{"compound": "Sc₂S₃(010)", "space_group": "Fddd", "system": "5.1 Å film", "method": "HSE06", "electron affinity χ [eV]": 3.61}
{"compound": "CaBa₂B₂S₆(100)", "space_group": "C2/m", "system": "5.0 Å film", "method": "r2SCAN", "electron affinity χ [eV]": 1.52}